HSE06 gives Hf2GaP (space group Cmcm) a mean density of states in a window of roughly ±0.2 eV centred on E_F of 0.309 states/eV per atom.

WC gives HfV3P2 (space group I4mm) (+1.5% biaxial strain in the (110) plane) a mean density of states in a window of roughly ±0.2 eV centred on E_F of 0.834 states/eV per atom, an energy difference ΔE with respect to the unstrained lattice of 8.761 meV atom⁻¹ and a mean biaxial stress (tension positive) of 6.514 GPa.

LAK predicts that B2 Ti1 W2 (space group No. 127) has a mean density of states in a window of roughly ±0.2 eV centred on E_F of 0.198 states/eV per atom.

vdW-DF-C09 gives Cs2 F6 Na1 Zn1 (space group No. 225) (16 GPa) (remark: doubtful: the average over energy may be far from the value at the Fermi level itself, and can even change the other way) a mean density of states in a window of roughly ±0.2 eV centred on E_F of 1.448 states/eV per atom.

HSEsol gives Au1 Pb1 Pr1 (space group No. 186) a mean density of states in a window of roughly ±0.2 eV centred on E_F of 0.104 states/eV per atom, a spin polarisation of the electronic states near the Fermi level of 66.32 % and a largest local spin magnetic moment μ_spin of 2.017 μ_B.

LDA gives Sb2 Sc3 (space group No. 166) a mean density of states in a window of roughly ±0.2 eV centred on E_F of 1.032 states/eV per atom.

TM predicts that N1 Ta2 (space group No. 194) (in the Re2N lattice) has a mean density of states in a window of roughly ±0.2 eV centred on E_F of 0.421 states/eV per atom.

PBEsol predicts that FeB-type TiSi (under biaxial strain of +1% in the (001) plane) has a mean density of states in a window of roughly ±0.2 eV centred on E_F of 0.298 states/eV per atom, an energy difference ΔE with respect to the unstrained lattice of 2.948 meV atom⁻¹ and a mean biaxial stress (tension positive) of 3.230 GPa.

optPBE-vdW predicts that Hf1 Sn1 Te6 Zr1 (space group No. 156) has a mean density of states in a window of roughly ±0.2 eV centred on E_F of 0.307 states/eV per atom.

rSCAN gives As1 Ge1 Hf1 (space group No. 129) a mean density of states in a window of roughly ±0.2 eV centred on E_F of 0.321 states/eV per atom.

HSE06 gives Ge1 Ni1 Pt1 (space group No. 129) a mean density of states in a window of roughly ±0.2 eV centred on E_F of 0.103 states/eV per atom.

WC predicts that Al3 Co1 Re2 (space group No. 123) has a mean density of states in a window of roughly ±0.2 eV centred on E_F of 0.789 states/eV per atom.